Calculated properties

Mn6Ni16Si7 (Fm-3m) | r2SCAN | maximum on-site magnetic moment 3.91 Bohr magnetons | magnetic polarization J 0.00 T | Fermi-level spin polarization magnitude 0.0 % | magnetic energy difference ΔE = E_other − E_FM (lowest-energy other order) -36 meV per magnetic atom